Calculated properties

Calculations on a 2D sheet of orthorhombic SnNaBr3 [Cmc21, No. 36] (2 layers) with r2SCAN+rVV10 yield a direction-averaged hole mass mh (harmonic mean) of 1.010 m_e.
With r²SCAN, we obtain for triclinic Sn2Zn2Ag3CuS8 [P1, No. 1] (remark: doubtful: the gap is so narrow that the bands may be inverted) a direction-averaged hole mass mh (harmonic mean) of 0.378 m_e.
Calculations on RbNaZnS2 [C2/c] with LDA yield a direction-averaged hole mass mh (harmonic mean) of 0.778 m_e.
With r2SCAN+D3(BJ), we obtain for a sheet of GaCl [C2/m] (3 layers) a direction-averaged hole mass mh (harmonic mean) of 0.114 m_e.